Computed values

1. Nb<sub>2</sub>Cu [P4/nmm, tetragonal]: hybrid DFT (HSE06) D(E) averaged from about 0.2 eV below to about 0.2 eV above E<sub>F</sub> 0.569 states/eV per atom
2. Ir<sub>2</sub>CoAl<sub>3</sub> [P4/mmm, tetragonal]: r2SCAN+rVV10 D(E) averaged from about 0.2 eV below to about 0.2 eV above E<sub>F</sub> 0.177 states/eV per atom, spin polarization near E<sub>F</sub> 36.09 %, maximum local spin moment 0.696 μB
3. Pt2Ga2Al [P-3m1]: rSCAN D(E) averaged from about 0.2 eV below to about 0.2 eV above E<sub>F</sub> 0.176 states/eV per atom
4. TaCu<sub>2</sub>In [Fm-3m, cubic], under biaxial strain of +3% in the (110) plane: r2SCAN+SOC D(E) averaged from about 0.2 eV below to about 0.2 eV above E<sub>F</sub> 0.445 states/eV per atom, average v<sub>F</sub> 3.338 10⁵ m/s
5. TiAuAl [I4mm, tetragonal]: rSCAN D(E) averaged from about 0.2 eV below to about 0.2 eV above E<sub>F</sub> 0.501 states/eV per atom, average v<sub>F</sub> 4.345 10⁵ m/s
6. Na3HgF6 [R3]: optPBE-vdW (remark: doubtful: the average over energy may be far from the value at the Fermi level itself, and can even change the other way) D(E) averaged from about 0.2 eV below to about 0.2 eV above E<sub>F</sub> 1.038 states/eV per atom
7. Sr2BiBr2 [I4/mmm]: GAM (remark: doubtful) D(E) averaged from about 0.2 eV below to about 0.2 eV above E<sub>F</sub> 0.702 states/eV per atom
8. LaRhP [I41md], -0.8% uniaxial strain along [110]: DFT (PBEsol) D(E) averaged from about 0.2 eV below to about 0.2 eV above E<sub>F</sub> 0.547 states/eV per atom, strain-induced change in total energy 0.436 meV per atom, longitudinal stress in uniaxial tension (+) or compression (−) -0.956 GPa
9. K<sub>6</sub>Hg<sub>3</sub>O [C2/m, monoclinic], external pressure of 1 GPa: optPBE-vdW D(E) averaged from about 0.2 eV below to about 0.2 eV above E<sub>F</sub> 0.587 states/eV per atom
10. La4Ag3Zn [P4/mmm], at 2 GPa: vdW-DF3-opt2 D(E) averaged from about 0.2 eV below to about 0.2 eV above E<sub>F</sub> 1.021 states/eV per atom
11. FePSe [Pmn2<sub>1</sub>, orthorhombic]: optB86b-vdW D(E) averaged from about 0.2 eV below to about 0.2 eV above E<sub>F</sub> 0.487 states/eV per atom, spin polarization near E<sub>F</sub> -59.98 %, maximum local spin moment 0.754 μB
12. W<sub>3</sub>Rh<sub>5</sub> [Amm2, orthorhombic], external pressure of 4.5 GPa: DFT (LDA) D(E) averaged from about 0.2 eV below to about 0.2 eV above E<sub>F</sub> 0.787 states/eV per atom
13. Si<sub>3</sub>Te<sub>4</sub> [R-3m, rhombohedral]: DFT (LDA) (remark: doubtful) D(E) averaged from about 0.2 eV below to about 0.2 eV above E<sub>F</sub> 0.418 states/eV per atom
14. TaWN [P31m], on the lattice of TaNbN: PBEsol+SOC D(E) averaged from about 0.2 eV below to about 0.2 eV above E<sub>F</sub> 0.469 states/eV per atom
15. AgPt<sub>7</sub>Ge<sub>2</sub> [Cm, monoclinic]: optB88-vdW (remark: doubtful) D(E) averaged from about 0.2 eV below to about 0.2 eV above E<sub>F</sub> 0.554 states/eV per atom
16. LaIrCo<sub>2</sub> [R-3m, rhombohedral], with the lattice vectors of LaFeCo<sub>2</sub>: optB86b-vdW D(E) averaged from about 0.2 eV below to about 0.2 eV above E<sub>F</sub> 1.115 states/eV per atom, average v<sub>F</sub> 2.171 10⁵ m/s, spin polarization near E<sub>F</sub> -56.54 %, maximum local spin moment 0.853 μB